Pb2NbO2(SeO3)2Cl (P21), N on O's site, site 2a at 0.44 0.22 0.37 / DFT-HSE06 (remark: further charges may be stable) / transition level above valence band (+3/-1) 1.38 eV / transition level below conduction band (+3/-1) 2.21 eV